Relaxed structures from a DFT study of B substituting for Si at the metastable form of the coincidence interface of C54 TiSi2(001) with N-terminated TiN(111)

They can include metastable forms and reference structures, such as a clean host or a free molecule. Learned potentials proposed many of the starting structures, and made any amorphous part.

A slab (BN76Si79Ti97, net moment 1 μB), relaxed in r2SCAN with the first 59 atoms held:
253
Lattice="11.873 4.1324 0 2.3153 12.3972 0 0 0 33.23" pbc="T T F"
Ti 6.681 12.847 12.448
Ti 1.513 0.639 12.522
Ti 5.979 2.877 12.541
Ti 7.616 5.262 12.514
Ti 4.733 5.464 12.549
Ti 12.098 7.407 12.549
Ti 9.21 7.651 12.517
Ti 6.356 7.856 12.505
Ti 3.435 8.077 12.505
Ti 7.928 10.238 12.548
Ti 5.11 10.427 12.481
Ti 3.102 3.053 12.57
Ti 10.534 5.026 12.566
Ti 1.791 5.681 12.616
Ti 10.799 10.035 12.579
Ti 2.23 10.663 12.608
Ti 12.423 12.433 12.615
Ti 9.538 12.677 12.582
Ti 11.206 15.053 12.567
N 4.486 2.087 13.59
N 1.609 2.26 13.645
N 10.602 6.675 13.614
N 7.726 6.929 13.596
N 1.984 7.333 13.628
N 6.113 4.529 13.705
N 6.452 9.472 13.668
N 5.291 12.108 13.702
N 9.004 4.4 13.827
N 9.258 9.31 13.815
N 3.703 9.65 13.781
N 10.833 11.763 13.75
N 7.948 11.984 13.769
N 2.391 12.278 13.806
N 9.711 14.342 13.759
N 12.093 9.033 13.856
N 12.606 14.183 13.867
N 3.217 4.712 14.22
N 4.814 7.095 14.188
Si 4.128 8.533 15.147
Ti 4.155 11.219 15.131
Si 6.618 12.36 15.052
Ti 9.077 11.016 15.167
Si 8.97 5.514 15.3
Ti 6.744 7.011 15.324
Ti 11.276 15.274 15.314
Si 1.839 1.852 15.378
Ti 4.311 2.91 15.352
Si 6.627 4.293 15.409
Si 4.253 5.746 15.351
Ti 11.431 7.12 15.373
Si 9.136 8.355 15.383
Si 6.536 9.832 15.397
Si 11.361 12.067 15.446
Si 13.204 13.62 15.448
Si 9.004 14.188 15.393
Si 11.645 4.557 15.455
Ti 1.834 7.019 15.526
Si 11.561 9.672 15.485
Si 1.997 4.238 15.583
N 4.492 2.131 6.512
N 1.606 2.35 6.519
N 8.991 4.295 6.523
N 6.107 4.516 6.523
N 3.222 4.738 6.53
N 10.604 6.695 6.522
N 7.722 6.906 6.512
N 4.834 7.121 6.518
N 1.954 7.342 6.543
N 12.217 9.093 6.538
N 9.342 9.304 6.518
N 6.456 9.517 6.503
N 3.566 9.732 6.517
N 10.96 11.694 6.539
N 8.079 11.915 6.509
N 5.188 12.133 6.5
N 2.306 12.348 6.519
N 12.568 14.083 6.536
N 9.697 14.304 6.526
Ti 2.987 1.401 7.331
Ti 11.981 5.747 7.349
Ti 9.1 5.964 7.343
Ti 6.218 6.186 7.342
Ti 7.836 8.576 7.332
Ti 4.951 8.792 7.333
Ti 9.45 10.969 7.347
Ti 6.569 11.188 7.317
Ti 3.688 11.401 7.332
Ti 8.185 13.583 7.337
Ti 7.484 3.575 7.351
Ti 4.6 3.794 7.351
Ti 1.721 4.011 7.361
Ti 3.334 6.402 7.363
Ti 10.717 8.356 7.354
Ti 2.071 9.008 7.37
Ti 12.329 10.752 7.383
Ti 11.067 13.358 7.368
Ti 12.682 15.75 7.356
N 1.493 0.676 8.874
N 5.998 2.849 8.875
N 3.105 3.077 8.881
N 10.495 5.024 8.886
N 7.62 5.236 8.879
N 4.721 5.457 8.894
N 1.838 5.677 8.906
N 12.101 7.426 8.885
N 9.222 7.636 8.881
N 6.335 7.842 8.867
N 3.453 8.063 8.886
N 10.834 10.031 8.911
N 7.962 10.245 8.868
N 5.07 10.464 8.858
N 2.19 10.673 8.89
N 12.447 12.419 8.912
N 9.579 12.639 8.891
N 6.693 12.862 8.865
N 11.2 15.027 8.9
Ti 4.495 2.157 10.019
Ti 1.605 2.348 10.042
Ti 9 4.295 10.035
Ti 10.609 6.686 10.038
Ti 7.712 6.892 10.024
Ti 4.831 7.116 10.023
Ti 9.339 9.3 10.03
Ti 6.451 9.513 10.016
Ti 3.571 9.724 10.036
Ti 8.079 11.912 10.008
Ti 5.183 12.124 9.986
Ti 9.698 14.315 10.036
Ti 6.108 4.52 10.07
Ti 3.228 4.74 10.069
Ti 1.956 7.326 10.096
Ti 12.222 9.089 10.065
Ti 10.96 11.697 10.091
Ti 2.311 12.333 10.06
Ti 12.584 14.076 10.069
N 6.578 11.177 11.228
N 2.993 1.411 11.26
N 7.504 3.575 11.299
N 4.599 3.806 11.309
N 1.728 4.014 11.32
N 12.001 5.738 11.29
N 9.12 5.966 11.294
N 6.206 6.178 11.291
N 3.331 6.391 11.328
N 10.719 8.376 11.299
N 7.827 8.576 11.268
N 4.96 8.772 11.255
N 2.069 9.005 11.328
N 9.433 10.984 11.322
N 3.706 11.385 11.295
N 11.063 13.375 11.332
N 8.193 13.594 11.264
N 12.706 15.745 11.328
N 12.323 10.753 11.353
Ti 3.024 9.067 17.398
Ti 7.818 9.077 17.422
Si 7.784 11.811 17.414
Ti 10.167 13.194 17.429
Ti 5.476 13.256 17.379
Si 7.788 3.534 17.536
Ti 5.46 4.995 17.482
Ti 10.212 4.951 17.464
Si 7.907 6.379 17.542
Si 5.428 7.726 17.489
Si 10.206 10.426 17.53
Si 5.452 10.586 17.473
Si 3.005 11.787 17.477
Si 12.572 14.672 17.527
Si 5.502 2.247 17.573
Si 0.789 2.268 17.621
Si 3.118 3.594 17.6
Si 3.146 6.336 17.572
Si 10.189 7.664 17.58
Ti 12.629 9.088 17.65
Si 12.509 11.755 17.699
Si 5.432 3.577 19.647
Ti 7.844 4.947 19.648
Si 5.487 6.386 19.635
Si 3.027 7.727 19.649
Si 7.812 7.715 19.606
Ti 5.427 9.127 19.601
Si 3.111 10.479 19.626
Si 7.858 10.485 19.57
Si 10.169 11.808 19.632
Si 5.373 11.864 19.591
Ti 7.799 13.203 19.635
Si 10.224 14.579 19.634
Ti 0.726 0.797 19.667
Si 3.127 2.189 19.656
Si 0.689 3.545 19.737
Si 10.173 3.581 19.655
Ti 3.092 4.973 19.717
Si 10.266 6.326 19.652
Ti 10.206 9.082 19.695
Ti 12.562 13.244 19.685
Si 12.61 10.48 19.765
Ti 6.679 2.897 21.732
Si 6.601 5.612 21.731
Ti 9.028 7.045 21.735
Si 6.675 8.44 21.696
Ti 6.622 11.156 21.689
Si 4.285 1.505 21.794
Ti 1.933 2.905 21.829
Si 9.071 4.284 21.778
Si 11.398 5.623 21.813
Ti 4.254 7.04 21.787
Si 1.907 8.432 21.846
Si 4.222 9.788 21.793
Si 8.957 9.773 21.829
Ti 11.351 11.147 21.839
Si 4.273 12.549 21.831
Si 9.039 12.508 21.77
Si 11.317 13.853 21.825
Ti 13.753 15.313 21.753
Si 4.311 4.264 21.852
Si 1.883 5.652 21.884
Si 11.402 8.44 21.854
Ti 6.584 7.014 23.805
Si 6.658 9.73 23.849
Si 8.788 13.831 23.796
Si 2.053 1.532 23.919
Si 4.375 5.649 23.891
Si 8.949 5.696 23.878
Ti 11.362 6.996 23.93
Si 4.371 8.41 23.929
Si 8.79 8.408 23.889
Si 6.64 12.438 23.862
Si 13.568 14.008 23.876
Ti 4.316 2.906 24.043
Si 11.288 4.234 23.96
Si 6.712 4.273 23.97
Si 1.755 4.359 23.955
Ti 1.921 7.074 24.047
Ti 4.232 11.162 24.011
Si 11.481 12.387 24.031
Ti 11.279 15.293 23.955
Si 11.462 9.694 24.055
Ti 8.99 11.158 24.054
B 10.161 13.304 25.154
Si 2.996 9.09 25.682
Si 0.821 0.706 25.759
Si 3.074 5.005 25.77
Si 10.168 8.492 25.759
Si 7.991 6.732 25.897
Si 6.2 10.665 25.923
Ti 10.268 5.603 25.995
Ti 5.647 13.174 25.998
Ti 12.139 13.946 25.994
Ti 6.565 2.472 26.052
Ti 5.68 5.268 26.081
Si 5.747 8.039 26.083
Si 8.26 4.162 26.305
Si 4.199 3.121 26.706

A slab (N76Si80Ti97, net moment 1 μB), relaxed in r2SCAN with the first 59 atoms held:
253
Lattice="11.873 4.1324 0 2.3153 12.3972 0 0 0 33.23" pbc="T T F"
Ti 6.681 12.847 12.448
Ti 1.513 0.639 12.522
Ti 5.979 2.877 12.541
Ti 7.616 5.262 12.514
Ti 4.733 5.464 12.549
Ti 12.098 7.407 12.549
Ti 9.21 7.651 12.517
Ti 6.356 7.856 12.505
Ti 3.435 8.077 12.505
Ti 7.928 10.238 12.548
Ti 5.11 10.427 12.481
Ti 3.102 3.053 12.57
Ti 10.534 5.026 12.566
Ti 1.791 5.681 12.616
Ti 10.799 10.035 12.579
Ti 2.23 10.663 12.608
Ti 12.423 12.433 12.615
Ti 9.538 12.677 12.582
Ti 11.206 15.053 12.567
N 4.486 2.087 13.59
N 1.609 2.26 13.645
N 10.602 6.675 13.614
N 7.726 6.929 13.596
N 1.984 7.333 13.628
N 6.113 4.529 13.705
N 6.452 9.472 13.668
N 5.291 12.108 13.702
N 9.004 4.4 13.827
N 9.258 9.31 13.815
N 3.703 9.65 13.781
N 10.833 11.763 13.75
N 7.948 11.984 13.769
N 2.391 12.278 13.806
N 9.711 14.342 13.759
N 12.093 9.033 13.856
N 12.606 14.183 13.867
N 3.217 4.712 14.22
N 4.814 7.095 14.188
Si 4.128 8.533 15.147
Ti 4.155 11.219 15.131
Si 6.618 12.36 15.052
Ti 9.077 11.016 15.167
Si 8.97 5.514 15.3
Ti 6.744 7.011 15.324
Ti 11.276 15.274 15.314
Si 1.839 1.852 15.378
Ti 4.311 2.91 15.352
Si 6.627 4.293 15.409
Si 4.253 5.746 15.351
Ti 11.431 7.12 15.373
Si 9.136 8.355 15.383
Si 6.536 9.832 15.397
Si 11.361 12.067 15.446
Si 13.204 13.62 15.448
Si 9.004 14.188 15.393
Si 11.645 4.557 15.455
Ti 1.834 7.019 15.526
Si 11.561 9.672 15.485
Si 1.997 4.238 15.583
N 4.492 2.131 6.512
N 1.606 2.35 6.519
N 8.991 4.295 6.523
N 6.107 4.516 6.523
N 3.222 4.738 6.53
N 10.604 6.695 6.522
N 7.722 6.906 6.512
N 4.834 7.121 6.518
N 1.954 7.342 6.543
N 12.217 9.093 6.538
N 9.342 9.304 6.518
N 6.456 9.517 6.503
N 3.566 9.732 6.517
N 10.96 11.694 6.539
N 8.079 11.915 6.509
N 5.188 12.133 6.5
N 2.306 12.348 6.519
N 12.568 14.083 6.536
N 9.697 14.304 6.526
Ti 2.987 1.401 7.331
Ti 11.981 5.747 7.349
Ti 9.1 5.964 7.343
Ti 6.218 6.186 7.342
Ti 7.836 8.576 7.332
Ti 4.951 8.792 7.333
Ti 9.45 10.969 7.347
Ti 6.569 11.188 7.317
Ti 3.688 11.401 7.332
Ti 8.185 13.583 7.337
Ti 7.484 3.575 7.351
Ti 4.6 3.795 7.351
Ti 1.721 4.011 7.361
Ti 3.334 6.402 7.363
Ti 10.717 8.356 7.354
Ti 2.071 9.008 7.37
Ti 12.329 10.752 7.383
Ti 11.067 13.358 7.368
Ti 12.682 15.75 7.356
N 1.493 0.676 8.874
N 5.998 2.849 8.876
N 3.105 3.077 8.881
N 10.495 5.024 8.886
N 7.62 5.236 8.88
N 4.721 5.457 8.894
N 1.838 5.677 8.906
N 12.101 7.426 8.885
N 9.222 7.636 8.881
N 6.335 7.842 8.867
N 3.453 8.063 8.886
N 10.834 10.031 8.911
N 7.962 10.245 8.867
N 5.07 10.464 8.858
N 2.19 10.673 8.89
N 12.447 12.419 8.912
N 9.579 12.639 8.891
N 6.693 12.862 8.865
N 11.199 15.027 8.9
Ti 4.495 2.157 10.019
Ti 1.605 2.348 10.042
Ti 9 4.295 10.035
Ti 10.609 6.686 10.038
Ti 7.712 6.892 10.024
Ti 4.83 7.116 10.024
Ti 9.339 9.3 10.03
Ti 6.451 9.513 10.016
Ti 3.571 9.724 10.036
Ti 8.079 11.912 10.008
Ti 5.183 12.124 9.986
Ti 9.698 14.315 10.037
Ti 6.108 4.52 10.07
Ti 3.228 4.74 10.069
Ti 1.956 7.326 10.096
Ti 12.222 9.089 10.065
Ti 10.96 11.697 10.091
Ti 2.311 12.333 10.06
Ti 12.584 14.076 10.069
N 6.578 11.177 11.228
N 2.993 1.411 11.26
N 7.504 3.575 11.299
N 4.599 3.806 11.309
N 1.728 4.014 11.32
N 12.001 5.738 11.29
N 9.12 5.966 11.294
N 6.207 6.178 11.291
N 3.331 6.391 11.328
N 10.719 8.376 11.299
N 7.827 8.577 11.268
N 4.96 8.772 11.256
N 2.069 9.005 11.328
N 9.433 10.984 11.322
N 3.706 11.385 11.295
N 11.063 13.375 11.332
N 8.192 13.595 11.264
N 12.706 15.745 11.328
N 12.323 10.753 11.353
Ti 3.024 9.068 17.395
Ti 7.819 9.078 17.419
Si 7.786 11.814 17.414
Ti 10.167 13.196 17.435
Ti 5.477 13.256 17.376
Si 7.787 3.531 17.541
Ti 10.212 4.95 17.463
Ti 5.461 4.991 17.484
Si 7.906 6.376 17.538
Si 5.429 7.724 17.484
Si 10.206 10.435 17.532
Si 5.451 10.587 17.469
Si 3.003 11.787 17.474
Si 12.572 14.67 17.529
Si 5.504 2.245 17.579
Si 0.788 2.268 17.617
Si 3.118 3.591 17.6
Si 3.145 6.335 17.569
Si 10.19 7.663 17.576
Ti 12.63 9.091 17.651
Si 12.51 11.761 17.702
Ti 7.849 4.95 19.649
Si 10.269 6.325 19.647
Si 5.49 6.385 19.629
Si 3.025 7.729 19.64
Si 7.817 7.714 19.599
Ti 5.428 9.127 19.591
Si 3.107 10.479 19.619
Si 7.863 10.487 19.565
Si 10.163 11.808 19.643
Si 5.376 11.865 19.586
Ti 7.803 13.201 19.644
Si 10.217 14.589 19.648
Ti 0.727 0.797 19.662
Si 3.137 2.188 19.654
Si 0.696 3.544 19.732
Si 5.441 3.57 19.661
Si 10.168 3.579 19.655
Ti 3.095 4.974 19.714
Ti 10.21 9.08 19.687
Ti 12.555 13.247 19.694
Si 12.602 10.483 19.769
Si 6.6 5.61 21.729
Ti 9.028 7.036 21.726
Si 6.673 8.435 21.682
Ti 6.625 11.155 21.68
Si 4.292 1.504 21.801
Ti 1.939 2.906 21.826
Ti 6.682 2.883 21.779
Si 4.312 4.269 21.849
Si 9.073 4.283 21.784
Si 11.403 5.626 21.807
Ti 4.252 7.041 21.769
Si 1.912 8.43 21.838
Si 11.402 8.432 21.84
Si 4.229 9.796 21.773
Si 8.961 9.76 21.81
Si 9.041 12.518 21.8
Si 4.275 12.55 21.821
Si 11.309 13.868 21.848
Ti 13.755 15.318 21.75
Si 1.883 5.656 21.875
Ti 11.352 11.152 21.86
Ti 6.589 7.021 23.793
Si 6.648 9.723 23.83
Si 6.629 12.413 23.847
Si 2.06 1.526 23.913
Si 1.764 4.366 23.935
Si 4.376 5.67 23.875
Si 8.959 5.694 23.876
Ti 11.368 6.997 23.922
Si 4.383 8.419 23.888
Si 8.785 8.39 23.876
Si 8.747 13.811 23.876
Si 13.63 14.02 23.858
Ti 4.29 2.935 24.042
Si 11.303 4.233 23.97
Si 6.725 4.327 23.977
Ti 1.942 7.07 24.039
Si 11.464 9.675 24.021
Ti 8.972 11.084 24.041
Ti 4.236 11.17 23.996
Si 11.554 12.483 24.024
Ti 11.305 15.31 23.974
Si 10.168 8.517 25.741
Si 3.053 9.062 25.683
Si 10.012 12.886 25.7
Si 0.836 0.721 25.769
Si 3.043 5.098 25.751
Si 7.996 6.754 25.884
Si 6.194 10.663 25.906
Ti 10.285 5.644 25.997
Ti 5.678 13.185 25.981
Ti 12.344 14.073 26.013
Ti 6.458 2.684 26.065
Ti 5.673 5.322 26.086
Si 5.695 8.061 26.065
Si 8.31 4.192 26.341
Si 4.106 3.199 26.713

A slab (BN76Si79Ti97, net moment 1.4 μB), relaxed in r2SCAN with the first 59 atoms held:
253
Lattice="11.873 4.1324 0 2.3153 12.3972 0 0 0 33.23" pbc="T T F"
Ti 6.681 12.847 12.448
Ti 1.513 0.639 12.522
Ti 5.979 2.877 12.541
Ti 7.616 5.262 12.514
Ti 4.733 5.464 12.549
Ti 12.098 7.407 12.549
Ti 9.21 7.651 12.517
Ti 6.356 7.856 12.505
Ti 3.435 8.077 12.505
Ti 7.928 10.238 12.548
Ti 5.11 10.427 12.481
Ti 3.102 3.053 12.57
Ti 10.534 5.026 12.566
Ti 1.791 5.681 12.616
Ti 10.799 10.035 12.579
Ti 2.23 10.663 12.608
Ti 12.423 12.433 12.615
Ti 9.538 12.677 12.582
Ti 11.206 15.053 12.567
N 4.486 2.087 13.59
N 1.609 2.26 13.645
N 10.602 6.675 13.614
N 7.726 6.929 13.596
N 1.984 7.333 13.628
N 6.113 4.529 13.705
N 6.452 9.472 13.668
N 5.291 12.108 13.702
N 9.004 4.4 13.827
N 9.258 9.31 13.815
N 3.703 9.65 13.781
N 10.833 11.763 13.75
N 7.948 11.984 13.769
N 2.391 12.278 13.806
N 9.711 14.342 13.759
N 12.093 9.033 13.856
N 12.606 14.183 13.867
N 3.217 4.712 14.22
N 4.814 7.095 14.188
Si 4.128 8.533 15.147
Ti 4.155 11.219 15.131
Si 6.618 12.36 15.052
Ti 9.077 11.016 15.167
Si 8.97 5.514 15.3
Ti 6.744 7.011 15.324
Ti 11.276 15.274 15.314
Si 1.839 1.852 15.378
Ti 4.311 2.91 15.352
Si 6.627 4.293 15.409
Si 4.253 5.746 15.351
Ti 11.431 7.12 15.373
Si 9.136 8.355 15.383
Si 6.536 9.832 15.397
Si 11.361 12.067 15.446
Si 13.204 13.62 15.448
Si 9.004 14.188 15.393
Si 11.645 4.557 15.455
Ti 1.834 7.019 15.526
Si 11.561 9.672 15.485
Si 1.997 4.238 15.583
N 4.492 2.131 6.512
N 1.606 2.35 6.519
N 8.991 4.295 6.523
N 6.107 4.516 6.523
N 3.222 4.738 6.53
N 10.604 6.695 6.522
N 7.722 6.906 6.512
N 4.834 7.121 6.518
N 1.954 7.342 6.543
N 12.217 9.093 6.538
N 9.342 9.304 6.518
N 6.456 9.517 6.503
N 3.566 9.732 6.517
N 10.96 11.694 6.539
N 8.079 11.915 6.509
N 5.188 12.133 6.5
N 2.306 12.348 6.519
N 12.568 14.083 6.536
N 9.697 14.304 6.526
Ti 2.987 1.402 7.331
Ti 11.981 5.747 7.349
Ti 9.1 5.964 7.343
Ti 6.218 6.186 7.342
Ti 7.836 8.576 7.332
Ti 4.951 8.792 7.333
Ti 9.45 10.969 7.347
Ti 6.569 11.188 7.317
Ti 3.688 11.401 7.332
Ti 8.185 13.583 7.337
Ti 7.484 3.575 7.351
Ti 4.6 3.795 7.351
Ti 1.721 4.011 7.361
Ti 3.334 6.402 7.363
Ti 10.717 8.356 7.354
Ti 2.071 9.008 7.37
Ti 12.33 10.752 7.383
Ti 11.067 13.358 7.368
Ti 12.682 15.75 7.355
N 1.493 0.676 8.874
N 5.998 2.849 8.875
N 3.106 3.077 8.881
N 10.494 5.024 8.886
N 7.62 5.236 8.879
N 4.72 5.457 8.894
N 1.838 5.677 8.906
N 12.101 7.426 8.885
N 9.222 7.636 8.881
N 6.335 7.842 8.867
N 3.453 8.063 8.886
N 10.834 10.031 8.91
N 7.962 10.245 8.867
N 5.07 10.464 8.858
N 2.19 10.673 8.89
N 12.447 12.419 8.912
N 9.58 12.639 8.891
N 6.693 12.863 8.865
N 11.199 15.028 8.9
Ti 4.495 2.157 10.019
Ti 1.605 2.348 10.043
Ti 9 4.295 10.035
Ti 10.61 6.686 10.038
Ti 7.711 6.892 10.023
Ti 4.83 7.115 10.024
Ti 9.339 9.3 10.03
Ti 6.451 9.513 10.016
Ti 3.571 9.724 10.036
Ti 8.079 11.912 10.008
Ti 5.182 12.124 9.986
Ti 9.697 14.315 10.037
Ti 6.108 4.52 10.07
Ti 3.227 4.74 10.069
Ti 1.956 7.326 10.095
Ti 12.222 9.088 10.065
Ti 10.96 11.697 10.091
Ti 2.312 12.333 10.059
Ti 12.584 14.076 10.069
N 6.578 11.177 11.228
N 2.993 1.411 11.26
N 7.504 3.576 11.299
N 4.599 3.806 11.309
N 1.727 4.014 11.32
N 12.001 5.738 11.29
N 9.12 5.966 11.294
N 6.207 6.177 11.291
N 3.331 6.391 11.328
N 10.719 8.375 11.299
N 7.827 8.576 11.267
N 4.96 8.772 11.256
N 2.069 9.005 11.328
N 9.433 10.984 11.322
N 3.706 11.385 11.295
N 11.064 13.375 11.332
N 8.193 13.595 11.264
N 12.706 15.745 11.328
N 12.322 10.753 11.353
Ti 3.023 9.061 17.377
Ti 7.817 9.076 17.441
Si 7.786 11.811 17.425
Ti 5.476 13.249 17.377
Ti 10.166 13.203 17.439
Si 7.789 3.543 17.55
Ti 5.462 4.984 17.49
Ti 10.211 4.96 17.458
Si 5.428 7.717 17.486
Si 10.203 10.437 17.533
Si 5.455 10.576 17.473
Si 3.004 11.779 17.453
Si 12.568 14.68 17.523
Si 5.508 2.243 17.585
Si 0.784 2.275 17.613
Si 3.118 3.586 17.597
Si 3.149 6.326 17.562
Si 7.91 6.376 17.558
Si 10.187 7.673 17.58
Ti 12.631 9.091 17.644
Si 12.509 11.764 17.691
Ti 0.731 0.787 19.625
Si 3.136 2.186 19.646
Si 10.143 3.606 19.636
Si 5.516 6.377 19.629
Si 3.039 7.731 19.616
Ti 5.449 9.116 19.598
Si 3.122 10.468 19.568
Si 7.859 10.498 19.599
Si 5.39 11.849 19.598
Si 10.147 11.813 19.632
Si 0.698 3.549 19.734
Si 5.45 3.555 19.687
Ti 3.115 4.964 19.707
Ti 7.839 4.955 19.682
Si 10.232 6.342 19.652
Si 7.826 7.701 19.65
Ti 10.204 9.09 19.696
Si 12.606 10.481 19.746
Ti 7.8 13.203 19.658
Ti 12.557 13.25 19.675
Si 10.201 14.604 19.663
Si 11.406 5.656 21.723
Ti 4.253 7.013 21.735
Si 6.653 8.427 21.736
Si 4.228 9.807 21.744
Ti 6.603 11.15 21.744
Ti 13.742 15.264 21.657
Si 4.249 1.513 21.811
Ti 1.931 2.857 21.818
Ti 6.695 2.903 21.845
Si 9.082 4.318 21.824
Si 6.591 5.629 21.801
Si 1.885 5.66 21.826
Ti 9.038 7.031 21.825
Si 1.911 8.398 21.804
Si 11.417 8.481 21.835
Ti 11.356 11.163 21.818
Si 4.272 12.54 21.792
Si 9.048 12.532 21.801
Si 11.323 13.85 21.827
Si 4.321 4.239 21.86
Si 8.974 9.75 21.862
Si 11.44 4.206 23.694
Si 4.254 8.407 23.744
Si 13.677 14.016 23.809
Si 1.738 4.324 23.875
Si 4.357 5.67 23.865
Ti 6.594 7.094 23.898
Ti 11.375 7.064 23.892
Si 6.803 9.76 23.884
Si 6.581 12.496 23.895
Si 8.708 13.765 23.89
Ti 11.376 15.276 23.915
Si 6.912 4.509 24.022
Ti 1.98 7.045 24.025
Si 8.885 8.423 23.998
Si 11.56 9.837 24.005
Ti 4.265 11.135 24.005
Ti 9.024 11.132 24.037
Si 11.599 12.464 24.009
Si 1.731 1.386 24.052
Ti 4.159 2.908 24.084
Si 9.147 5.669 24.149
B 10.322 8.952 25.221
Si 3.031 9.005 25.683
Si 10.079 12.965 25.685
Si 2.923 5.132 25.783
Si 5.524 8.736 25.767
Ti 6.598 2.838 25.918
Ti 11.11 5.137 25.87
Si 6.42 10.996 25.942
Si 1.452 2.916 26.005
Ti 5.591 5.26 25.986
Ti 5.568 13.389 26.013
Ti 12.411 14.119 25.99
Si 8.68 4.25 26.19
Si 10.885 7.554 26.455
Si 4.191 3.256 26.732
